* manganese niobium oxide (MnNbO4) (space group I-4m2, tetragonal): r2SCAN+U E_f -2.53 eV/atom
* V3SeBr7 (space group Cm, monoclinic): r2SCAN+U+rVV10 shifted to the HSE06 gap RI (long-wavelength limit) 2.29, electronic contribution to the dielectric constant 5.22, refractive index at a wavelength of 589 nm 2.77, double refraction at long wavelengths 0.246, optical anisotropy Δn (589 nm) 0.649, absorption threshold for vertical transitions at α = 1 μm⁻¹ 2.08 eV
* NaLi2AsS4 (space group Pmn21, orthorhombic): HSE06 theoretical smallest direct band-gap energy E_g,dir 3.46 eV, theoretical band gap including spin-orbit coupling 3.36 eV
* C2H8AgN2O4Re (space group P-1, triclinic): r2SCAN+rVV10 theoretical smallest direct band-gap energy E_g,dir 2.86 eV, theoretical band gap including spin-orbit coupling 2.83 eV